Simulation summary

When Na2Tl7 [P-31m] is calculated with r2SCAN, the electrons per atom (filled shells, Tl 6s) is 1.5, the band centre from the Fermi level (filled shells, Tl 6s) is -5.87 eV, the electrons per atom (filled shells, Tl 6p) is 1.6 and the band centre from the Fermi level (filled shells, Tl 6p) is -2.73 eV.
When MoCr22C6 (molybdenum chromium carbide) [Fm-3m] is calculated with r2SCAN, the electrons per atom (filled shells, Mo 4d) is 5.2, the band centre from the Fermi level (filled shells, Mo 4d) is -2.97 eV, the electrons per atom (filled shells, Cr 3d) is 5.1, the band centre from the Fermi level (filled shells, Cr 3d) is -2.35 eV, the electrons per atom (filled shells, C 2p) is 3.4 and the band centre from the Fermi level (filled shells, C 2p) is -4.94 eV.
We ran r2SCAN on Li2Sm2Ge3 (lithium samarium germanide) [Cmcm] and found that its electrons per atom (filled shells, Sm 5d) is 2.2, its band centre from the Fermi level (filled shells, Sm 5d) is -2.32 eV, its electrons per atom (filled shells, Ge 4s) is 1.4, its band centre from the Fermi level (filled shells, Ge 4s) is -8.58 eV, its electrons per atom (filled shells, Ge 4p) is 3.1 and its band centre from the Fermi level (filled shells, Ge 4p) is -2.46 eV.
When Sc2Fe5CoB2 (scandium iron cobalt boride) [P4/mbm] is calculated with r2SCAN, the electrons per atom (filled shells, B 2p) is 2.8 and the band centre from the Fermi level (filled shells, B 2p) is -3.81 eV.
When Ta2V4Au3C3 (tantalum vanadium gold carbide) [C2/c] is calculated with r2SCAN, the electrons per atom (filled shells, C 2p) is 3.3 and the band centre from the Fermi level (filled shells, C 2p) is -4.72 eV.
We ran r2SCAN on intermetallic V2CrFe [Fm-3m] and found that its electrons per atom (filled shells, V 3d) is 3.9, its band centre from the Fermi level (filled shells, V 3d) is -2.06 eV, its electrons per atom (filled shells, Cr 3d) is 5.3, its band centre from the Fermi level (filled shells, Cr 3d) is -1.94 eV, its electrons per atom (filled shells, Fe 3d) is 6.7 and its band centre from the Fermi level (filled shells, Fe 3d) is -2.94 eV.
When TlAgMoO5 (thallium silver molybdenum oxide) [C2/c] is calculated with r2SCAN, the electrons per atom (filled shells, Mo 4d) is 3.4, the band centre from the valence band top (filled shells, Mo 4d) is -4.86 eV, the electrons per atom (filled shells, O 2p) is 4.8 and the band centre from the valence band top (filled shells, O 2p) is -3.16 eV.
We ran r2SCAN+rVV10 on C13H17NO3 [P-1] and found that its electrons per atom (filled shells, C 2p) is 2.7, its band centre from the valence band top (filled shells, C 2p) is -4.79 eV, its electrons per atom (filled shells, H 1s) is 0.6, its band centre from the valence band top (filled shells, H 1s) is -5.18 eV, its electrons per atom (filled shells, O 2p) is 4.6 and its band centre from the valence band top (filled shells, O 2p) is -4.17 eV.
When Zn2(HPO3)2·5H2O [P-1] is calculated with r2SCAN, the electrons per atom (filled shells, O 2p) is 5.1 and the band centre from the valence band top (filled shells, O 2p) is -3.15 eV.
We ran r2SCAN on Ca2FePt4Ge3 (calcium iron platinum germanide) [P-4m2] and found that its electrons per atom (filled shells, Ge 4p) is 3.2 and its band centre from the Fermi level (filled shells, Ge 4p) is -3.91 eV.
When intermetallic Nb3Mo3Al2 [R32] is calculated with r2SCAN, the electrons per atom (filled shells, Nb 4d) is 4.2, the band centre from the Fermi level (filled shells, Nb 4d) is -1.99 eV, the electrons per atom (filled shells, Mo 4d) is 5.3, the band centre from the Fermi level (filled shells, Mo 4d) is -1.95 eV, the electrons per atom (filled shells, Al 3p) is 2.2 and the band centre from the Fermi level (filled shells, Al 3p) is -2.58 eV.
When intermetallic CuAgAuZn3 [P21/m] is calculated with r2SCAN, the electrons per atom (filled shells, Cu 3d) is 9.8, the band centre from the Fermi level (filled shells, Cu 3d) is -3.15 eV, the electrons per atom (filled shells, Ag 4d) is 9.9, the band centre from the Fermi level (filled shells, Ag 4d) is -5.22 eV, the electrons per atom (filled shells, Au 5d) is 9.8 and the band centre from the Fermi level (filled shells, Au 5d) is -5.07 eV.
We ran r2SCAN on La2Ga3Al5 [Ibam] and found that its electrons per atom (filled shells, Ga 4p) is 2.2, its band centre from the Fermi level (filled shells, Ga 4p) is -3.45 eV, its electrons per atom (filled shells, Al 3p) is 2.0 and its band centre from the Fermi level (filled shells, Al 3p) is -3.77 eV.
When Zr2Pt3CuSi4 (zirconium platinum copper silicide) [P-4m2] is calculated with r2SCAN, the electrons per atom (filled shells, Zr 4d) is 3.1, the band centre from the Fermi level (filled shells, Zr 4d) is -2.67 eV, the electrons per atom (filled shells, Pt 5d) is 8.9, the band centre from the Fermi level (filled shells, Pt 5d) is -4.97 eV, the electrons per atom (filled shells, Cu 3d) is 9.7 and the band centre from the Fermi level (filled shells, Cu 3d) is -3.82 eV.
When Cs3Ba2PaTe6 (cesium barium protactinium telluride) [C2/m] is calculated with r2SCAN+rVV10, the electrons per atom (filled shells, Cs 5p) is 6.0, the band centre from the valence band top (filled shells, Cs 5p) is -8.19 eV, the electrons per atom (filled shells, Ba 5p) is 6.0, the band centre from the valence band top (filled shells, Ba 5p) is -12.52 eV, the electrons per atom (filled shells, Pa 6d) is 2.8 and the electrons per atom (filled shells, Pa 5f) is 1.7.
When Ti5Ge2As2 [Cmce] is calculated with r2SCAN, the electrons per atom (filled shells, As 4s) is 1.6, the band centre from the Fermi level (filled shells, As 4s) is -11.86 eV, the electrons per atom (filled shells, As 4p) is 3.9 and the band centre from the Fermi level (filled shells, As 4p) is -3.93 eV.